Calculated properties

W4S3Se5 (space group No. 156), P3m1 chemical order, 10% hetero-pairs by r2SCAN (remark: doubtful: it includes the strain energy of another functional's geometry) → relative energy vs. the P3m1 ordering with 30% heteroatomic pairs 2.801 meV/atom